DFT results

amorphous In-Ga oxide (In:Ga = 1:1), O atom (neighbours In at 2.09 Å (which has 5 O), In at 2.13 Å (6 O), Ga at 2.19 Å (5 O), In at 2.23 Å (6 O)), defect-free, quenched sample 2, rearranged to a lower form, 1 eV broadening, energy scale calibrated to ZnO's measured peak | r2SCAN with a full core hole (remark: such values missed their lab check; a learned potential made the glass) | O K-edge XANES onset energy at σ = 0.25 Mb: 531.34 eV | spectral centroid E_c of the oxygen K-edge absorption in the range 528 to 548 eV: 538.44 eV | position of the 1st of 2 absorption peaks at the O K edge: 532.9 eV | photon energy of O K-edge absorption peak 2 of 2: 539.7 eV
amorphous multicomponent oxide with In, Ga and Zn cations in a mole ratio of 3:1:1, O atom (neighbours Ga at 1.87 Å (which has 5 O), In at 2.03 Å (5 O), In at 2.03 Å (6 O)), defect-free, melt-quenched sample 7, broadened by 1 eV, energy scale aligned to the experimental peak of ZnO | LAK with a full core hole on r2SCAN geometries (remark: such values missed their lab check; a learned potential made the glass) | O K-edge XANES onset energy at σ = 0.25 Mb: 531.60 eV | spectral centroid E_c of the oxygen K-edge absorption in the range 528 to 548 eV: 538.86 eV | position of the 1st of 4 absorption peaks at the O K edge: 533.2 eV | photon energy of O K-edge absorption peak 2 of 4: 537.3 eV | energy of the 3rd of 4 absorption maxima at the oxygen K edge: 539.3 eV | energy of the 4th of 4 peaks in the oxygen K-edge X-ray absorption spectrum: 546.5 eV
amorphous InGaZnO4 quenched at 3 K/ps, O atom (of a hydroxyl; neighbours Ga at 1.94 Å (which has 5 O), In at 2.29 Å (6 O), In at 2.62 Å (6 O); H at 0.972 Å; 0.97 Å from the defect) at interstitial H (charge +1; as a hydroxyl; nearest metals Ga at 2.5 Å, In at 2.7 Å, Ga at 2.9 Å, In at 3.1 Å and Zn at 3.1 Å), broadening of 1 eV, energy axis shifted so the ZnO peak matches experiment | LAK with a full core hole on r2SCAN geometries (remark: such values missed their lab check; a learned potential made the glass) | O K-edge XANES onset energy at σ = 0.25 Mb: 533.63 eV | spectral centroid E_c of the oxygen K-edge absorption in the range 528 to 548 eV: 538.89 eV | position of the 1st of 2 absorption peaks at the O K edge: 535.5 eV | photon energy of O K-edge absorption peak 2 of 2: 539.1 eV
amorphous multicomponent oxide with In, Ga and Zn cations in a mole ratio of 3:2:1, O atom (neighbours Ga at 1.80 Å (which has 4 O), Ga at 1.88 Å (5 O), Ga at 1.96 Å (6 O)), defect-free, melt-quenched sample 2, broadened by 1 eV, energy scale aligned to the experimental peak of ZnO | LAK with a full core hole on r2SCAN geometries (remark: such values missed their lab check; a learned potential made the glass) | O K-edge XANES onset energy at σ = 0.25 Mb: 532.88 eV | spectral centroid E_c of the oxygen K-edge absorption in the range 528 to 548 eV: 538.97 eV | position of the 1st of 3 absorption peaks at the O K edge: 536.0 eV | photon energy of O K-edge absorption peak 2 of 3: 537.9 eV | energy of the 3rd of 3 absorption maxima at the oxygen K edge: 541.5 eV
amorphous In-Zn mixed oxide with a molar In-to-Zn ratio of 2:1, O atom (neighbours Zn at 2.05 Å (which has 4 O), In at 2.06 Å (4 O), In at 2.16 Å (6 O), In at 2.24 Å (5 O)), defect-free, melt-quenched sample 1, broadened by 1 eV, energy scale aligned to the experimental peak of ZnO | r2SCAN with a full core hole (remark: such values missed their lab check; a learned potential made the glass) | O K-edge XANES onset energy at σ = 0.25 Mb: 531.50 eV | spectral centroid E_c of the oxygen K-edge absorption in the range 528 to 548 eV: 538.35 eV | position of the 1st of 3 absorption peaks at the O K edge: 532.9 eV | photon energy of O K-edge absorption peak 2 of 3: 534.9 eV | energy of the 3rd of 3 absorption maxima at the oxygen K edge: 537.5 eV
amorphous In-Ga oxide (In:Ga = 1:2), O atom (neighbours Ga at 1.85 Å (which has 5 O), Ga at 1.91 Å (6 O), In at 2.07 Å (6 O)), defect-free, quenched sample 1, 1 eV broadening, energy scale calibrated to ZnO's measured peak | r2SCAN with a full core hole (remark: such values missed their lab check; a learned potential made the glass) | O K-edge XANES onset energy at σ = 0.25 Mb: 532.21 eV | spectral centroid E_c of the oxygen K-edge absorption in the range 528 to 548 eV: 539.11 eV | position of the 1st of 5 absorption peaks at the O K edge: 533.7 eV | photon energy of O K-edge absorption peak 2 of 5: 534.8 eV | energy of the 3rd of 5 absorption maxima at the oxygen K edge: 538.8 eV | energy of the 4th of 5 peaks in the oxygen K-edge X-ray absorption spectrum: 540.5 eV
amorphous Ga-Zn mixed oxide with a molar Ga-to-Zn ratio of 1:5, O atom (neighbours Ga at 1.84 Å (which has 3 O), Zn at 1.98 Å (4 O), Zn at 2.01 Å (4 O), Zn at 2.26 Å (5 O); 2.86 Å from the defect) at an O vacancy (charge 0; the missing O was bonded to 2 Ga and 1 Zn; nearest metals Ga at 1.4 Å, Ga at 1.6 Å, Zn at 1.7 Å, Zn at 3.3 Å and Zn at 3.4 Å), broadening of 1 eV, energy axis shifted so the ZnO peak matches experiment | r2SCAN with half a core hole (remark: such values missed their lab check; a learned potential made the glass) | O K-edge XANES onset energy at σ = 0.25 Mb: 531.84 eV | spectral centroid E_c of the oxygen K-edge absorption in the range 528 to 548 eV: 538.88 eV | position of the 1st of 3 absorption peaks at the O K edge: 535.8 eV | photon energy of O K-edge absorption peak 2 of 3: 538.7 eV | energy of the 3rd of 3 absorption maxima at the oxygen K edge: 542.6 eV
amorphous multicomponent oxide with In, Ga and Zn cations in a mole ratio of 2:1:3, O atom (neighbours Zn at 1.97 Å (which has 4 O), In at 2.03 Å (5 O), In at 2.13 Å (6 O)), defect-free, melt-quenched sample 6, broadened by 1 eV, energy scale aligned to the experimental peak of ZnO | LAK with a full core hole on r2SCAN geometries (remark: such values missed their lab check; a learned potential made the glass) | O K-edge XANES onset energy at σ = 0.25 Mb: 531.20 eV | spectral centroid E_c of the oxygen K-edge absorption in the range 528 to 548 eV: 538.37 eV | position of the 1st of 2 absorption peaks at the O K edge: 533.9 eV | photon energy of O K-edge absorption peak 2 of 2: 539.3 eV
amorphous Ga-Zn oxide (Ga:Zn = 1:2), O atom (neighbours Ga at 1.85 Å (which has 4 O), Zn at 2.02 Å (4 O), Zn at 2.03 Å (4 O), Zn at 2.20 Å (4 O); 2.89 Å from the defect) at an O vacancy (charge 0; the missing O was bonded to 2 Ga and 1 Zn; nearest metals Ga at 1.5 Å, Ga at 1.6 Å, Zn at 2.0 Å, Zn at 2.7 Å and Zn at 3.6 Å), 1 eV broadening, energy scale calibrated to ZnO's measured peak | r2SCAN with a full core hole (remark: such values missed their lab check; a learned potential made the glass) | O K-edge XANES onset energy at σ = 0.25 Mb: 531.97 eV | spectral centroid E_c of the oxygen K-edge absorption in the range 528 to 548 eV: 538.68 eV | position of the 1st of 3 absorption peaks at the O K edge: 534.1 eV | photon energy of O K-edge absorption peak 2 of 3: 537.2 eV | energy of the 3rd of 3 absorption maxima at the oxygen K edge: 543.5 eV
amorphous multicomponent oxide with In, Ga and Zn cations in a mole ratio of 1:4:1, O atom (neighbours Ga at 1.81 Å (which has 4 O), Zn at 1.92 Å (4 O), Zn at 1.97 Å (4 O); 2.63 Å from the defect) at an O vacancy (charge +2; the missing O was bonded to 2 Ga and 2 Zn; nearest metals Ga at 2.0 Å, Zn at 2.4 Å, Ga at 2.8 Å, Zn at 2.9 Å and Zn at 3.3 Å), broadening of 1 eV, energy axis shifted so the ZnO peak matches experiment | r2SCAN with a full core hole (remark: such values missed their lab check; a learned potential made the glass) | O K-edge XANES onset energy at σ = 0.25 Mb: 532.15 eV | spectral centroid E_c of the oxygen K-edge absorption in the range 528 to 548 eV: 538.86 eV | position of the 1st of 6 absorption peaks at the O K edge: 533.5 eV | photon energy of O K-edge absorption peak 2 of 6: 536.0 eV | energy of the 3rd of 6 absorption maxima at the oxygen K edge: 537.5 eV | energy of the 4th of 6 peaks in the oxygen K-edge X-ray absorption spectrum: 538.8 eV
amorphous In-Ga-Zn oxide (In:Ga:Zn = 10:1:1), O atom (neighbours Ga at 1.85 Å (which has 5 O), In at 2.08 Å (5 O), In at 2.11 Å (5 O)), defect-free, quenched sample 7, 1 eV broadening, energy scale calibrated to ZnO's measured peak | r2SCAN with a full core hole (remark: such values missed their lab check; a learned potential made the glass) | O K-edge XANES onset energy at σ = 0.25 Mb: 531.89 eV | spectral centroid E_c of the oxygen K-edge absorption in the range 528 to 548 eV: 538.54 eV | position of the 1st of 2 absorption peaks at the O K edge: 534.2 eV | photon energy of O K-edge absorption peak 2 of 2: 536.7 eV
amorphous multicomponent oxide with In, Ga and Zn cations in a mole ratio of 2:3:1, O atom (neighbours Zn at 1.89 Å (which has 4 O), Ga at 2.06 Å (5 O), In at 2.12 Å (6 O), In at 2.14 Å (6 O)), quenched configuration 1, free of defects, after an energy-lowering rearrangement, broadening width 1 eV, measured ZnO peak used as the energy calibration standard | r2SCAN with half a core hole (remark: such values missed their lab check; a learned potential made the glass) | O K-edge XANES onset energy at σ = 0.25 Mb: 532.21 eV | spectral centroid E_c of the oxygen K-edge absorption in the range 528 to 548 eV: 539.27 eV | position of the 1st of 2 absorption peaks at the O K edge: 534.6 eV | photon energy of O K-edge absorption peak 2 of 2: 539.4 eV
amorphous multicomponent oxide with In, Ga and Zn cations in a mole ratio of 1:1:2, O atom (of a hydroxyl; neighbours Ga at 1.85 Å (which has 4 O), Zn at 2.20 Å (4 O), In at 2.22 Å (5 O); H at 1.015 Å; 1.01 Å from the defect) at interstitial H (charge +1; as a hydroxyl; nearest metals Ga at 2.5 Å, In at 2.7 Å, Zn at 2.7 Å, Zn at 2.7 Å and Zn at 2.9 Å), broadening of 1 eV, energy axis shifted so the ZnO peak matches experiment | r2SCAN with half a core hole (remark: such values missed their lab check; a learned potential made the glass) | O K-edge XANES onset energy at σ = 0.25 Mb: 533.24 eV | spectral centroid E_c of the oxygen K-edge absorption in the range 528 to 548 eV: 540.65 eV | position of the 1st of 3 absorption peaks at the O K edge: 537.1 eV | photon energy of O K-edge absorption peak 2 of 3: 540.1 eV | energy of the 3rd of 3 absorption maxima at the oxygen K edge: 541.9 eV
amorphous In-Ga oxide (In:Ga = 1:5), O atom (neighbours Ga at 1.84 Å (which has 4 O), Ga at 1.85 Å (5 O), Ga at 1.95 Å (5 O)), defect-free, quenched sample 2, 1 eV broadening, energy scale calibrated to ZnO's measured peak | LAK with a full core hole on r2SCAN geometries (remark: such values missed their lab check; a learned potential made the glass) | O K-edge XANES onset energy at σ = 0.25 Mb: 532.93 eV | spectral centroid E_c of the oxygen K-edge absorption in the range 528 to 548 eV: 538.97 eV | position of the 1st of 3 absorption peaks at the O K edge: 534.8 eV | photon energy of O K-edge absorption peak 2 of 3: 537.4 eV | energy of the 3rd of 3 absorption maxima at the oxygen K edge: 542.1 eV
amorphous Ga-Zn mixed oxide with a molar Ga-to-Zn ratio of 2:1, O atom (neighbours Zn at 1.85 Å (which has 4 O), Ga at 1.86 Å (4 O), Ga at 1.88 Å (4 O)), defect-free, melt-quenched sample 8, broadened by 1 eV, energy scale aligned to the experimental peak of ZnO | LAK with a full core hole on r2SCAN geometries (remark: such values missed their lab check; a learned potential made the glass) | O K-edge XANES onset energy at σ = 0.25 Mb: 532.55 eV | spectral centroid E_c of the oxygen K-edge absorption in the range 528 to 548 eV: 538.80 eV | position of the 1st of 3 absorption peaks at the O K edge: 534.1 eV | photon energy of O K-edge absorption peak 2 of 3: 536.9 eV | energy of the 3rd of 3 absorption maxima at the oxygen K edge: 544.7 eV
amorphous multicomponent oxide with In, Ga and Zn cations in a mole ratio of 2:2:1, O atom (neighbours In at 2.02 Å (which has 5 O), In at 2.11 Å (6 O), In at 2.15 Å (6 O)), defect-free, melt-quenched sample 8, broadened by 1 eV, energy scale aligned to the experimental peak of ZnO | LAK with a full core hole on r2SCAN geometries (remark: such values missed their lab check; a learned potential made the glass) | O K-edge XANES onset energy at σ = 0.25 Mb: 530.96 eV | spectral centroid E_c of the oxygen K-edge absorption in the range 528 to 548 eV: 538.01 eV | position of the 1st of 3 absorption peaks at the O K edge: 533.1 eV | photon energy of O K-edge absorption peak 2 of 3: 537.7 eV | energy of the 3rd of 3 absorption maxima at the oxygen K edge: 544.3 eV
amorphous In-Zn mixed oxide with a molar In-to-Zn ratio of 1:5, O atom (neighbours Zn at 1.88 Å (which has 4 O), Zn at 1.98 Å (4 O), Zn at 2.12 Å (4 O), In at 2.30 Å (6 O)), defect-free, melt-quenched sample 3, broadened by 1 eV, energy scale aligned to the experimental peak of ZnO | LAK with a full core hole on r2SCAN geometries (remark: such values missed their lab check; a learned potential made the glass) | O K-edge XANES onset energy at σ = 0.25 Mb: 531.38 eV | spectral centroid E_c of the oxygen K-edge absorption in the range 528 to 548 eV: 538.55 eV | position of the 1st of 3 absorption peaks at the O K edge: 534.1 eV | photon energy of O K-edge absorption peak 2 of 3: 536.8 eV | energy of the 3rd of 3 absorption maxima at the oxygen K edge: 541.1 eV
amorphous Ga-Zn mixed oxide with a molar Ga-to-Zn ratio of 1:1, random O atom, pristine | r2SCAN with a full core hole (remark: such values missed their lab check; a learned potential made the glass) | site-averaged O K-edge XANES onset energy (5 sites with 3 Ga nearest neighbors, 0.25 Mb cross-section criterion, 1 eV broadening, energy scale aligned with the measured ZnO peak): 532.77 eV | mean O K-edge onset energy of the 12 sites coordinated by 1 Ga and 2 Zn (at a cross section of 0.25 Mb, 1 eV broadening, aligned to the experimental ZnO peak): 532.21 eV | mean O K-edge onset energy of the 12 sites coordinated by 1 Ga and 3 Zn (at a cross section of 0.25 Mb, 1 eV broadening, aligned to the experimental ZnO peak): 532.45 eV | O K-edge XAS centroid (528–548 eV, 1 eV broadening, calibrated to the measured ZnO peak, averaged over 64 sites): 538.70 eV | centre of gravity of the oxygen K-edge X-ray absorption from 528 to 548 eV, with 1 eV broadening and the energy scale set by the measured ZnO peak, smallest of 64 site values: 538.20 eV | highest O K-edge XAS centroid among 64 sites (528–548 eV window, 1 eV broadening, aligned to the experimental peak of ZnO): 539.29 eV
amorphous Ga-Zn mixed oxide with a molar Ga-to-Zn ratio of 5:1, O atom (neighbours Ga at 1.78 Å (which has 4 O), Ga at 1.87 Å (5 O), Ga at 2.09 Å (6 O)), defect-free, melt-quenched sample 7, broadened by 1 eV, energy scale aligned to the experimental peak of ZnO | LAK with a full core hole on r2SCAN geometries (remark: such values missed their lab check; a learned potential made the glass) | O K-edge XANES onset energy at σ = 0.25 Mb: 532.43 eV | spectral centroid E_c of the oxygen K-edge absorption in the range 528 to 548 eV: 538.90 eV | position of the 1st of 2 absorption peaks at the O K edge: 534.7 eV | photon energy of O K-edge absorption peak 2 of 2: 541.9 eV
amorphous In-Ga-Zn oxide (In:Ga:Zn = 4:2:3), O atom (neighbours Ga at 1.88 Å (which has 5 O), In at 2.08 Å (6 O), In at 2.22 Å (6 O)), defect-free, quenched sample 5, 1 eV broadening, energy scale calibrated to ZnO's measured peak | LAK with a full core hole on r2SCAN geometries (remark: such values missed their lab check; a learned potential made the glass) | O K-edge XANES onset energy at σ = 0.25 Mb: 531.55 eV | spectral centroid E_c of the oxygen K-edge absorption in the range 528 to 548 eV: 538.33 eV | position of the 1st of 3 absorption peaks at the O K edge: 533.4 eV | photon energy of O K-edge absorption peak 2 of 3: 538.7 eV | energy of the 3rd of 3 absorption maxima at the oxygen K edge: 542.8 eV
amorphous In-Ga mixed oxide with a molar In-to-Ga ratio of 3:1, O atom (neighbours Ga at 1.90 Å (which has 4 O), In at 2.08 Å (7 O), In at 2.16 Å (6 O), In at 2.39 Å (6 O)), defect-free, melt-quenched sample 8, broadened by 1 eV, energy scale aligned to the experimental peak of ZnO | r2SCAN with a full core hole (remark: such values missed their lab check; a learned potential made the glass) | O K-edge XANES onset energy at σ = 0.25 Mb: 532.46 eV | spectral centroid E_c of the oxygen K-edge absorption in the range 528 to 548 eV: 538.26 eV | position of the 1st of 2 absorption peaks at the O K edge: 534.3 eV | photon energy of O K-edge absorption peak 2 of 2: 537.1 eV
amorphous multicomponent oxide with In, Ga and Zn cations in a mole ratio of 1:2:1, O atom (of a hydroxyl; neighbours Ga at 1.87 Å (which has 4 O), Zn at 2.02 Å (4 O); H at 0.970 Å; 0.97 Å from the defect) at interstitial H (charge +1; as a hydroxyl; nearest metals Ga at 2.5 Å, Zn at 2.5 Å, Zn at 2.6 Å, In at 2.8 Å and Ga at 3.0 Å), broadening of 1 eV, energy axis shifted so the ZnO peak matches experiment | r2SCAN with half a core hole (remark: such values missed their lab check; a learned potential made the glass) | O K-edge XANES onset energy at σ = 0.25 Mb: 534.51 eV | spectral centroid E_c of the oxygen K-edge absorption in the range 528 to 548 eV: 540.41 eV | O K-edge XAS peak position (only peak): 539.5 eV
amorphous In-Zn mixed oxide with a molar In-to-Zn ratio of 5:1, O atom (neighbours In at 2.17 Å (which has 5 O), In at 2.20 Å (5 O), In at 2.29 Å (5 O), In at 2.45 Å (5 O); 2.4 Å from the defect) at an O vacancy (charge +2; the missing O was bonded to 3 In; nearest metals In at 2.5 Å, In at 2.6 Å, In at 2.6 Å, In at 3.4 Å and In at 3.4 Å), broadening of 1 eV, energy axis shifted so the ZnO peak matches experiment | r2SCAN with half a core hole (remark: such values missed their lab check; a learned potential made the glass) | O K-edge XANES onset energy at σ = 0.25 Mb: 531.23 eV | spectral centroid E_c of the oxygen K-edge absorption in the range 528 to 548 eV: 537.76 eV | position of the 1st of 3 absorption peaks at the O K edge: 533.3 eV | photon energy of O K-edge absorption peak 2 of 3: 537.4 eV | energy of the 3rd of 3 absorption maxima at the oxygen K edge: 545.0 eV